Simulation summary

WC predicts that A15 Nb3Si has an electronic DOS in a window of about ±0.2 eV centered on the Fermi energy of 1.294 states/eV per atom.
DFT (LDA) predicts that ZrPtS2Se2 in P-3m1, no. 164 has an electronic DOS in a window of about ±0.2 eV centered on the Fermi energy of 0.141 states/eV per atom.
DFT-PBEsol predicts that a sheet of HfVSe2Te2 (uniaxially strained by +1% along a shortest lattice vector) has an electronic DOS in a window of about ±0.2 eV centered on the Fermi energy of 0.561 states/eV per atom, a spin polarization around the Fermi energy of 73.00 % and a maximum local spin moment of 1.465 Bohr magnetons.
DFT-PBEsol gives fcc Ru an electronic DOS in a window of about ±0.2 eV centered on the Fermi energy of 1.099 states/eV per atom and an average Fermi velocity of 6.674 10⁵ m/s.
revPBE gives ordered W0.25Mo0.75N in P-6m2, no. 187 (under +2.4% shear between [11-20] and [1-100]) an electronic DOS in a window of about ±0.2 eV centered on the Fermi energy of 0.361 states/eV per atom.
RPBE+D3 gives AuIn3 in P63/mmc, no. 194 an electronic DOS in a window of about ±0.2 eV centered on the Fermi energy of 0.386 states/eV per atom.
DFT-PBE predicts that MoSiC2 in P3m1 (+0.8% biaxial strain in the (0001) plane) (remark: doubtful) has an electronic DOS in a window of about ±0.2 eV centered on the Fermi energy of 0.290 states/eV per atom.
rev-vdW-DF2 predicts that CoV2Se4 in C2/m, no. 12 has an electronic DOS in a window of about ±0.2 eV centered on the Fermi energy of 0.755 states/eV per atom.
PBE+rVV10L gives Pd3Ni3GeSi2 in P-6, no. 174 (ε_biax = +0.5% in the (0001) plane) an electronic DOS in a window of about ±0.2 eV centered on the Fermi energy of 0.268 states/eV per atom.
r2SCAN+rVV10 gives Ge3C in Cm an electronic DOS in a window of about ±0.2 eV centered on the Fermi energy of 0.083 states/eV per atom.
PBE+D3(BJ) gives TaSn2S3Se3 in P3m1, no. 156 (using the VSn2S3Se3 cell parameters) an electronic DOS in a window of about ±0.2 eV centered on the Fermi energy of 0.238 states/eV per atom.
DFT-PBE predicts that ZrTlAlAs2 in P-4m2, no. 115 (using the TiTlAlAs2 cell parameters) has an electronic DOS in a window of about ±0.2 eV centered on the Fermi energy of 0.662 states/eV per atom.
rSCAN predicts that VGa3 in Pm-3n, no. 223 (pressurized to 10 GPa) (remark: not the ground state) has an electronic DOS in a window of about ±0.2 eV centered on the Fermi energy of 0.597 states/eV per atom, a spin polarization around the Fermi energy of 26.27 % and a maximum local spin moment of 2.277 Bohr magnetons.
LAK predicts that B20 MnSi in P213 has an electronic DOS in a window of about ±0.2 eV centered on the Fermi energy of 0.263 states/eV per atom, a spin polarization around the Fermi energy of -44.36 % and a maximum local spin moment of 2.365 Bohr magnetons. As measured, MnSi (P213) has an ordered moment of 0.4 μB (B20, for Mn, approximate, low-temperature helical phase).
DFT-r2SCAN gives NaCl-type AgF (remark: doubtful) an electronic DOS in a window of about ±0.2 eV centered on the Fermi energy of 0.088 states/eV per atom.
LAK gives NiAl2 in P-3m1, no. 164 an electronic DOS in a window of about ±0.2 eV centered on the Fermi energy of 0.355 states/eV per atom and an average Fermi velocity of 6.633 10⁵ m/s.
DFT (LDA) predicts that GaVS2Se2 in P-4m2, no. 115 (ε_biax = -4.5% in the (001) plane) has an electronic DOS in a window of about ±0.2 eV centered on the Fermi energy of 0.461 states/eV per atom, a spin polarization around the Fermi energy of 57.29 % and a maximum local spin moment of 1.218 Bohr magnetons.
DFT-PBE predicts that FeNi2 in Cmmm, no. 65 (+1.5% (100) biaxial strain, out-of-plane dimension fixed) has an electronic DOS in a window of about ±0.2 eV centered on the Fermi energy of 0.857 states/eV per atom, a spin polarization around the Fermi energy of -62.84 %, a maximum local spin moment of 2.798 Bohr magnetons, an E_strain of 5.860 meV atom⁻¹ and a mean in-plane normal stress in the tension-positive convention of 5.718 GPa.
DFT (LDA) gives ordered Mo0.4W0.6N in P-6m2, no. 187 an electronic DOS in a window of about ±0.2 eV centered on the Fermi energy of 0.576 states/eV per atom.
DFT-PBEsol gives NbW2CN2 in C2, no. 5 (under +2.25% shear between [100] and [010]) an electronic DOS in a window of about ±0.2 eV centered on the Fermi energy of 0.297 states/eV per atom, an E_strain of 3.738 meV atom⁻¹ and a shear stress σs of 5.224 GPa.
rev-vdW-DF2 predicts that MoHfTe4 in P-6m2, no. 187 (using the MoReTe4 cell parameters) has an electronic DOS in a window of about ±0.2 eV centered on the Fermi energy of 0.352 states/eV per atom.
DFT-PBEsol gives BaHfZn2 in P4/mmm, no. 123 (uniaxial [110] strain of -1%) an electronic DOS in a window of about ±0.2 eV centered on the Fermi energy of 0.623 states/eV per atom, an average Fermi velocity of 4.105 10⁵ m/s, an E_strain of 0.545 meV atom⁻¹ and a uniaxial stress (tension positive) of -0.870 GPa.
LAK predicts that Ta3WN4 in Imm2, no. 44 (ε_biax = -2% in the (010) plane) has an electronic DOS in a window of about ±0.2 eV centered on the Fermi energy of 0.272 states/eV per atom.
DFT-PBE gives ScAlBi2 in R-3m, no. 166 an electronic DOS in a window of about ±0.2 eV centered on the Fermi energy of 0.556 states/eV per atom and an average Fermi velocity of 5.081 10⁵ m/s.